crystal  symmetry  case  theory  remark  result
(010) ordered Cd0.6Zn0.4Te surface  Cm, no. 8  film 6.7 angstroms in thickness  HSE06  -  mean NN distance 2.678 Å; film thickness (nucleus to nucleus) 4.948 Å; shortest interatomic distance 2.592 Å
RhBiSe  P213  (001) surface, 6.3 Å film  r²SCAN  -  mean NN distance 2.526 Å; film thickness (nucleus to nucleus) 4.400 Å; shortest interatomic distance 2.457 Å
(11-20) ordered Cd0.5Hg0.5S surface  P3m1, no. 156  film 4.1 angstroms in thickness  PBEsol  -  mean NN distance 2.432 Å; film thickness (nucleus to nucleus) 2.474 Å; shortest interatomic distance 2.423 Å
Zn5S4Te  I-4  (100) surface, 17.4 Å film  HSE06  -  mean NN distance 2.315 Å; film thickness (nucleus to nucleus) 17.03 Å; shortest interatomic distance 2.138 Å
(10-11) C8 La1 surface  P6/mmm, no. 191  film 6.3 angstroms in thickness  r²SCAN  -  mean NN distance 1.530 Å; film thickness (nucleus to nucleus) 4.215 Å; shortest interatomic distance 1.418 Å
(100) Ca1 Ir2 Sc1 Ta1 surface  I-4m2, no. 119  film 4.3 angstroms in thickness  r²SCAN  -  mean NN distance 2.547 Å; film thickness (nucleus to nucleus) 2.802 Å; shortest interatomic distance 2.372 Å
Al1 Si1 Ta1  -  thin (0001)-oriented layer, approximately 11 Å thick, with In on the outermost Al sites  PBEsol  -  mean NN distance 2.616 Å; thickness between the outermost atoms 10.03 Å; shortest interatomic distance between a substituted site and the remainder of the film 2.831 Å
CaPdBi  -  (100) film, about 11 Å thick (on the ordered crystal's own axes), with Sb for the outermost Bi  PBEsol  -  mean NN distance 2.793 Å; thickness between the outermost atoms 10.61 Å; shortest interatomic distance between a substituted site and the remainder of the film 2.633 Å
(100) Ni1 Pt2 Si3 Ti3 surface  Imm2, no. 44  film 8.1 angstroms in thickness  r²SCAN  -  mean NN distance 2.386 Å; film thickness (nucleus to nucleus) 6.165 Å; shortest interatomic distance 2.283 Å
La5YSb6  C2/m  (010) surface, 6.8 Å film  r²SCAN  -  mean NN distance 3.188 Å; film thickness (nucleus to nucleus) 4.611 Å; shortest interatomic distance 3.157 Å
(10-10) Al3 Nb2 Zn1 surface  P63/mmc, no. 194  film 8.9 angstroms in thickness  r²SCAN  -  mean NN distance 2.615 Å; film thickness (nucleus to nucleus) 7.972 Å; shortest interatomic distance 2.414 Å
(001) Se3 Sn3 Te1 surface  P21/m, no. 11  film 11.6 angstroms in thickness  r²SCAN  -  mean NN distance 2.750 Å; film thickness (nucleus to nucleus) 8.909 Å; shortest interatomic distance 2.684 Å
(100) Nb1 Si6 Ta1 W1 surface  Fmm2, no. 42  film 4.6 angstroms in thickness  r²SCAN  -  mean NN distance 2.535 Å; film thickness (nucleus to nucleus) 2.779 Å; shortest interatomic distance 2.505 Å
(11-20) As2 Cu1 Pd1 Sr2 surface  P-6m2, no. 187  film 4.2 angstroms in thickness  r²SCAN  -  mean NN distance 2.546 Å; film thickness (nucleus to nucleus) 2.057 Å; shortest interatomic distance 2.295 Å
(100) B2 C2 Sr1 surface  P4/mbm, no. 127  film 10.8 angstroms in thickness  r²SCAN  -  mean NN distance 1.742 Å; film thickness (nucleus to nucleus) 9.735 Å; shortest interatomic distance 1.426 Å
AlPSe3  R3  sheet, 2 layers  r2SCAN+D3(BJ)  -  mean NN distance 2.365 Å; thickness between the outermost atoms 9.539 Å; mean interlayer d-spacing 6.374 Å
(10-10) In2 La6 Sb1 surface  P-62m, no. 189  film 22.6 angstroms in thickness  r²SCAN  -  mean NN distance 3.283 Å; film thickness (nucleus to nucleus) 20.70 Å; shortest interatomic distance 3.192 Å
(100) Co3 Cr1 surface  I4/mmm, no. 139  film 3.5 angstroms in thickness  PBEsol  -  mean NN distance 2.365 Å; film thickness (nucleus to nucleus) 2.567 Å; shortest interatomic distance 2.306 Å
Mg2CdZnSe4  I-42m  (100) surface, 11.8 Å film  HSE06  -  mean NN distance 2.446 Å; film thickness (nucleus to nucleus) 12.54 Å; shortest interatomic distance 2.293 Å
(110) Mg1 Pt2 Ta1 surface  P4/mmm, no. 123  film 12.1 angstroms in thickness  r²SCAN  -  mean NN distance 2.756 Å; film thickness (nucleus to nucleus) 10.92 Å; shortest interatomic distance 2.699 Å
(001) Fe3 Si4 surface  C2/m, no. 12  film 13.3 angstroms in thickness  PBEsol  -  mean NN distance 2.278 Å; film thickness (nucleus to nucleus) 11.82 Å; shortest interatomic distance 2.215 Å
ZrIrP  Pnma  (100) surface, 6.5 Å film  r²SCAN  -  mean NN distance 2.443 Å; film thickness (nucleus to nucleus) 5.986 Å; shortest interatomic distance 2.272 Å
(11-20) ordered Ga0.5Al0.5As surface  P-3m1, no. 164  film 9.4 angstroms in thickness  r²SCAN  doubtful: the cell's symmetry or starting geometry may have kept it from a lower structure  mean NN distance 2.536 Å; film thickness (nucleus to nucleus) 9.469 Å; shortest interatomic distance 2.359 Å
(001) ordered Cd0.5Hg0.5Te surface  Pnma, no. 62  film 12.0 angstroms in thickness  PBEsol  -  mean NN distance 2.751 Å; film thickness (nucleus to nucleus) 10.26 Å; shortest interatomic distance 2.727 Å
(101) Fe1 Rh1 Ta4 surface  P4/mcc, no. 124  film 3.9 angstroms in thickness  r²SCAN  -  mean NN distance 2.404 Å; film thickness (nucleus to nucleus) 2.836 Å; shortest interatomic distance 2.216 Å
PdAuIn2  -  (110) film, about 12 Å thick, with Sb for the outermost In  PBEsol  -  mean NN distance 2.808 Å; thickness between the outermost atoms 9.817 Å; shortest interatomic distance between a substituted site and the remainder of the film 2.856 Å
(100) Ag3 P1 Te4 surface  Pmn21, no. 31  film 8.6 angstroms in thickness  HSE06  -  mean NN distance 2.611 Å; film thickness (nucleus to nucleus) 8.013 Å; shortest interatomic distance 2.497 Å
Pd8AgZn2  C2/m  (100) surface, 19.6 Å film  r²SCAN  -  mean NN distance 2.621 Å; film thickness (nucleus to nucleus) 18.50 Å; shortest interatomic distance 2.496 Å
(11-20) Bi1 Br6 Cs1 Sr1 surface  P312, no. 149  film 11.5 angstroms in thickness  PBEsol  -  mean NN distance 2.901 Å; film thickness (nucleus to nucleus) 10.85 Å; shortest interatomic distance 2.675 Å
Ta4PtNi  -  (101) film, about 8 Å thick, with Co for the outermost Ni  PBEsol  -  mean NN distance 2.526 Å; thickness between the outermost atoms 6.305 Å; shortest interatomic distance between a substituted site and the remainder of the film 2.430 Å
(110) B3 W4 surface  C2/m, no. 12  film 11.8 angstroms in thickness  r²SCAN  -  mean NN distance 2.050 Å; film thickness (nucleus to nucleus) 10.89 Å; shortest interatomic distance 1.734 Å
(100) Co2 Ge2 Y1 surface  P4/nmm, no. 129  film 6.0 angstroms in thickness  r²SCAN  -  mean NN distance 2.426 Å; film thickness (nucleus to nucleus) 4.371 Å; shortest interatomic distance 2.242 Å